Computed values

Within r2SCAN, BaMg2O3 (Cmc21) is found to have a net moment of 0.00 μB per atom.